DFT (LDA) predicts that ordered ZnInAsSe0.5S0.5 (Pm) (1 + 1 superlattice) has a computed bandgap of 0.00 eV.
DFT-PBEsol predicts that Zr4Ta2BiSb (zirconium tantalum bismuth antimonide) (P4/mmm) (2 + 2 superlattice) has a formation enthalpy of -0.28 eV atom⁻¹.
In the lab, FeCo2Al (Fm-3m) shows a saturation moment per atom of 1.32 μB (low temperature compared to Tc, SQUID magnetometry). PBEsol+SOC predicts that intermetallic FeCo2Al (Fm-3m) has a net magnetic moment μ of 1.23 μ_B/atom.
HSE06+BSE gives an ultrathin sheet of PbZnSeTe a binding energy of the first direct exciton of 0.458 eV and a photon energy of the first optically allowed exciton resonance of 1.500 eV.